{"compound": "AgAuCuSn", "space_group": "P21/m", "method": "DFT (r2SCAN)", "energy of formation [eV per atom]": 0.02}
{"compound": "PtSSe", "space_group": "C2/m", "system": "Te substituting for Se (site 1 of 2), 1 in 8", "method": "DFT (r2SCAN)", "calculated widest gap near the Fermi level [eV]": 0.267, "calculated gap between filled and empty levels [eV]": 0.267}
{"compound": "LaZnAsN", "space_group": "R3m", "system": "(11-20) surface, 7.9 Å film", "method": "DFT-PBEsol", "density of states within about 0.2 eV of the Fermi level [states/eV per atom]": 0.677}
{"compound": "(001) LuNiAl2 surface", "space_group": "Cmcm", "system": "6.8 Å film", "method": "hybrid DFT (HSE06)", "calculated band gap [eV]": 0.00}
{"compound": "LaPtSbO6", "space_group": "P312", "system": "neutral Sb interstitial (Sb_i), 54-atom cell", "method": "PBE0", "remark": "doubtful", "calculated widest gap near the Fermi level [eV]": 2.071}
{"compound": "(010) Sr2HfTe4 surface", "space_group": "Pbam", "system": "13.1 Å film", "method": "MACE-MPA-0 (machine-learned potential)", "surface energy [J/m²]": 0.43}
{"compound": "SbNbSe4", "space_group": "C2/m", "system": "freestanding sheet, 1 layer", "method": "r2SCAN+D3(BJ)", "work function [eV]": 5.39}
{"compound": "Y3Se2", "space_group": "R-3c", "method": "DFT-PBEsol", "bulk modulus [GPa]": 71}
{"compound": "HfVSe3Te", "space_group": "Cm", "method": "DFT-PBEsol", "remark": "doubtful: it includes the strain energy of another functional's geometry", "energy of formation [eV per atom]": -0.85}
{"compound": "La2Pd4BiSb3", "space_group": "P-4m2", "system": "neutral Pd-on-Sb antisite (Pd_Sb) (5-fold site), 30-atom cell", "method": "hybrid DFT (HSE06)", "density of states within about 0.4 eV of the Fermi level [states/eV per atom]": 0.374}
{"compound": "Hf3Si", "space_group": "I4/mmm", "system": "neutral Hf monovacancy (V_Hf) (site 2 of 2), 36-atom cell, Hf-rich", "method": "DFT (r2SCAN)", "remark": "doubtful", "defect formation energy [eV]": 1.23}
{"compound": "LaRhAsO", "space_group": "P4/nmm", "system": "(100) surface, 6.1 Å film", "method": "mBEEF", "remark": "doubtful: it includes the strain energy of another functional's geometry", "surface energy [J/m²]": 1.00}
{"compound": "Ba3Sr3Ca8", "space_group": "P-1", "system": "neutral Ca monovacancy (V_Ca) (next to 4 Ba, 6 Ca and 2 Sr), 28-atom cell, from the pure elements", "method": "r2SCAN+rVV10", "defect formation energy [eV]": 1.14}
{"compound": "(100) orthorhombic SrCuO2 surface", "system": "8.9 Å film", "method": "HISS", "work function [eV]": 2.74}
{"compound": "(100) La3Pd surface", "space_group": "Pnma", "system": "7.2 Å film", "method": "rev-vdW-DF2", "density of states within about 0.2 eV of the Fermi level [states/eV per atom]": 1.271}
{"compound": "rock-salt TaC", "space_group": "Fm-3m", "system": "Ge substituting for C, 1 in 27", "method": "optB86b-vdW", "density of states within about 0.4 eV of the Fermi level [states/eV per atom]": 0.321}
{"compound": "Ti2Pt2SeS3Te4", "space_group": "P1", "method": "r2SCAN+rVV10", "energy of formation [eV per atom]": -0.82}
{"compound": "(0001) Ir3Cu2 surface", "space_group": "R-3m", "system": "10.7 Å film", "method": "hybrid DFT (HSE06)", "work function [eV]": 6.01}
{"compound": "BaAu2F12", "space_group": "P-4m2", "method": "HSE06+D3", "lattice constant a [Å]": 6.292, "lattice constant c [Å]": 6.742, "density [g/cm³]": 4.724, "mean distance to the nearest neighbour [Å]": 1.961, "mean distance from Au to its 6 nearest neighbours [Å]": 1.904}
{"compound": "(110) Fe3Al5 surface", "space_group": "P4/mmm", "system": "10.4 Å film", "method": "DFT (r2SCAN)", "remark": "doubtful", "surface energy [J/m²]": 1.69}
{"compound": "CrIr2Zn", "space_group": "P4/mmm", "method": "DFT-PBEsol", "density of states within about 0.2 eV of the Fermi level [states/eV per atom]": 0.663, "mean Fermi velocity [10⁵ m/s]": 4.989, "shear modulus (Hill average) [GPa]": 135.2, "Young's modulus (Hill average) [GPa]": 347.1, "elastic constant C11 [GPa]": 538.8, "elastic constant C12 [GPa]": 112.2}
{"compound": "(10-10) Bi2AsTe surface", "space_group": "R-3m", "system": "3.9 Å film", "method": "DFT (r2SCAN)", "remark": "doubtful", "density of states within about 0.2 eV of the Fermi level [states/eV per atom]": 0.432}
{"compound": "MnSn2", "space_group": "I4/mcm", "method": "DFT (r2SCAN)", "density of states within about 0.4 eV of the Fermi level [states/eV per atom]": 0.505, "spin polarisation near the Fermi level [%]": -20.64, "largest spin moment on one atom [μB]": 2.898, "experimental value": "ordered moment 2.33 μB (tetragonal, for Mn, 4.2 K)"}
{"compound": "(11-20) NaLiBe2As2 surface", "space_group": "P-3m1", "system": "5.7 Å film", "method": "hybrid DFT (HSE06)", "surface energy [J/m²]": 0.79}
{"compound": "NaAcTe2", "system": "(11-20)-cut slab, about 9 Å thick ({110} on the underlying cubic axes), with La for the outermost Ac", "method": "DFT-PBEsol", "electron affinity [eV]": 3.07}
{"compound": "CdMn2Br6", "space_group": "P-31m", "system": "freestanding sheet, 1 layer", "method": "HISS", "remark": "doubtful", "hole mass (harmonic mean over directions) [m_e]": 0.787}
{"compound": "(100) CdHgS2 surface", "space_group": "P-4m2", "system": "10.4 Å film", "method": "hybrid DFT (HSE06)", "mean distance to the nearest neighbour [Å]": 2.504, "distance between the film's outermost nuclei [Å]": 8.655, "shortest distance between two atoms [Å]": 2.458}
{"compound": "ZrFe4Si2", "space_group": "P42/mnm", "system": "(001) surface, 3.7 Å film", "method": "PBEsol+SOC", "remark": "doubtful: it includes the strain energy of another functional's geometry", "surface energy [J/m²]": 2.63}
{"compound": "ScHf3Zr2", "space_group": "P-62m", "system": "neutral Zr-on-Sc antisite, 48-atom cell", "method": "r2SCAN+D3(BJ)-ATM", "density of states within about 0.4 eV of the Fermi level [states/eV per atom]": 0.785}
{"compound": "Ba5Bi2P", "space_group": "P-1", "system": "neutral Bi monovacancy (V_Bi), 32-atom cell, from the pure elements", "method": "DFT-PBEsol", "defect formation energy [eV]": 3.01}
{"compound": "CoAl6Ge2", "space_group": "P-62m", "system": "(10-10) surface, 5.7 Å film", "method": "DFT (r2SCAN)", "density of states within about 0.2 eV of the Fermi level [states/eV per atom]": 0.410}
{"compound": "MnCo5Ga4", "space_group": "P4/mmm", "method": "DFT-PBEsol", "remark": "without LO-TO splitting", "top optical phonon [cm⁻¹]": 295}